DFT results

α-Al2O3 in R-3c, N on O's site next to interstitial Cu, charge +1, spin 1/2, about C1 symmetry, nucleus: Al with 5 O at 1.83 to 2.12 Å and 1 N at 1.88 Å, 2.8 Å from the atom with the most spin by DD-PBE0 on HSE06 geometries -> quadrupole coupling eQVzz/h of ²⁷Al -8.74 MHz, net spin on the atom (in its Voronoi cell) 0.000 electrons
AlN, nitrogen vacancy neighboring a hafnium atom occupying an aluminum lattice site, charge +1, spin 1/2, about Cs symmetry, nucleus: Al with 4 N at 1.87 to 1.90 Å, 3.28 Å from the atom with the most spin, mean of 2 alike by PBEsol on HSE06 geometries -> quadrupole coupling eQVzz/h of ²⁷Al -2.69 MHz, net spin on the atom (in its Voronoi cell) 0.003 electrons